Calculations on SrMgZn2 [R-3m] with MACE-MPA-0 (machine-learned potential) yield a G_Hill of 16.44 GPa, a Hill Young's modulus EH of 41.98 GPa, an elastic constant C11 of 62.21 GPa, an elastic constant C12 of 27.07 GPa, an elastic constant C13 of 16.60 GPa and an elastic constant C33 of 44.15 GPa.

Calculations on Hg2Cd3SSe4 [Imm2] with DFT (PBEsol) yield a G_Hill of 15.31 GPa, a Hill Young's modulus EH of 41.93 GPa, a νH of 0.369, an aggregate compressional wave velocity VP of 3.363 km/s, a polycrystalline shear wave velocity of 1.533 km/s and a θD from the mean sound velocity of 170.1 K.

With PET-OMat-S (machine-learned potential), we obtain for HfNb3C4 [Cmmm] a G_Hill of 165.7 GPa, a Hill Young's modulus EH of 413.2 GPa, a νH of 0.247, an aggregate compressional wave velocity VP of 7.410 km/s, a polycrystalline shear wave velocity of 4.294 km/s and a θD from the mean sound velocity of 625.5 K.

With SevenNet-l3i5 (machine-learned potential), we obtain for MnNbVO6 [P1] a G_Hill of 20.92 GPa, a Hill Young's modulus EH of 51.33 GPa, a νH of 0.227, an aggregate compressional wave velocity VP of 4.026 km/s, a polycrystalline shear wave velocity of 2.393 km/s and a θD from the mean sound velocity of 320.7 K.